Computed values

[r2SCAN+rVV10 with HSE06 band edges] interface between TiN(001) and YAlO3(100): Ec − EF at the interface = 2.38 eV
[r2SCAN+rVV10 with HSE06 band edges] YCu5(0001) [P6/mmm] on top of BeS(110) [F-43m] (remark: this method failed a lab check: a barrier's change between two metals on one substrate): Ec − EF at the interface = 1.39 eV, EF − Ev at the interface = 2.69 eV
[r2SCAN+rVV10 with HSE06 band edges] Mo2C(101) [Pbcn] on top of Te(10-10) [P3121] (remark: this method failed a lab check: a barrier's change between two metals on one substrate): Ec − EF at the interface = 0.291 eV, EF − Ev at the interface = 0.121 eV
[r2SCAN+rVV10 with HSE06 band edges] TaN(10-10) [P-6m2] on top of Al2O3(100) [C2/m], fit 2 (remark: this method failed a lab check: a barrier's change between two metals on one substrate): Ec − EF at the interface = 3.56 eV, EF − Ev at the interface = 3.08 eV
[r2SCAN+rVV10 with HSE06 band edges] Na(100) [Im-3m] on top of GaN(110) [F-43m] (remark: this method failed a lab check: a barrier's change between two metals on one substrate): Ec − EF at the interface = 0.670 eV, EF − Ev at the interface = 2.33 eV
[r2SCAN+rVV10 with HSE06 band edges] NbC(100) [Fm-3m] on top of KTaO3(110) [Pm-3m] (remark: this method failed a lab check: a barrier's change between two metals on one substrate): Ec − EF at the interface = -0.253 eV, EF − Ev at the interface = 3.68 eV
[r2SCAN+rVV10 with HSE06 band edges] NiAs(10-10) [P63/mmc] on top of BiGaO3(001) [Pcca] (remark: this method failed a lab check: a barrier's change between two metals on one substrate): Ec − EF at the interface = 0.261 eV, EF − Ev at the interface = 2.68 eV
[r2SCAN+rVV10 with HSE06 band edges] interface between Sn(100) and YF3(111): Ec − EF at the interface = 4.25 eV
[r2SCAN with HSE06 band edges] Ti/Ga2AsSb(001) Schottky junction (remark: this method failed a lab check: a barrier's change between two contacts on one III–V crystal; this method failed a lab check: a barrier's change between two nitrides or other such compounds on Si or Ge): Ec − EF at the interface = -0.00878 eV, EF − Ev at the interface = 0.420 eV
[r2SCAN+rVV10 with HSE06 band edges] interface between Ni(001) and LiCl(001): Ec − EF at the interface = 3.48 eV
[r2SCAN+rVV10 with HSE06 band edges] Tc(10-11) [P63/mmc] on top of Ga2Te5(101) [I4/m] (remark: this method failed a lab check: a barrier's change between two metals on one substrate): Ec − EF at the interface = 1.01 eV, EF − Ev at the interface = 0.484 eV
[r2SCAN+rVV10 with HSE06 band edges] Au(111) [Fm-3m] on top of Tl2BeF4(100) [Pnma] (remark: this method failed a lab check: a barrier's change between two metals on one substrate): Ec − EF at the interface = 2.68 eV, EF − Ev at the interface = 2.38 eV
[r2SCAN+rVV10 with HSE06 band edges] Pm-3m TbMg(110) on I-42d ZnSiAs2(110) (remark: this method failed a lab check: a barrier's change between two metals on one substrate; 4f levels left out): Ec − EF at the interface = 0.783 eV, EF − Ev at the interface = 0.910 eV
[r2SCAN+rVV10 with HSE06 band edges] P-6m2 NbN(10-10) on P2/c MgWO4(11-1) (remark: this method failed a lab check: a barrier's change between two metals on one substrate): Ec − EF at the interface = 1.68 eV, EF − Ev at the interface = 3.13 eV
[r2SCAN+rVV10 with HSE06 band edges] Fm-3m LaTe(100) on P41212 SiO2(001) (remark: this method failed a lab check: a barrier's change between two metals on one substrate): Ec − EF at the interface = 1.64 eV, EF − Ev at the interface = 5.92 eV
[r2SCAN+rVV10 with HSE06 band edges] NbN(10-10) [P-6m2] on top of Ag2SiS3(001) [P21/c] (remark: this method failed a lab check: a barrier's change between two metals on one substrate): Ec − EF at the interface = 1.94 eV, EF − Ev at the interface = 0.564 eV